(0001) face of beta-Si3N4 carrying 6.0 OH and 6.0 NH groups per square nanometer, etch step (*N)2(*NH)SiF + H2O(g) → (*N)(*NH)SiF(OH) + *NH (H2O breaking the Si-N back bond (to *N)), 1.50 nm² surface cell; HSE06-D3(BJ)//r²SCAN+rVV10 (remark: r2SCAN+rVV10 missed its lab check on barriers; a higher saddle may lie on the way; the saddle covers only a later part of the step; the saddle covers only part of the step; the saddle may be that of another motion; the surface is metastable, as it has a lower form); reverse activation energy: 0.85 eV
vacant O site near the interface of the HfO2/SiO2 stack on the (001) face of Si, 0.7 Å into the amorphous SiO2 from interface 1, the upper (001) face of Si against SiO2, total charge 0, reaction: Si-Si + HF → Si-F + H-Si; r2SCAN (remark: one path at one site in one model; an end point may not be fully relaxed; not checked against measurements); reverse activation energy: 2.80 eV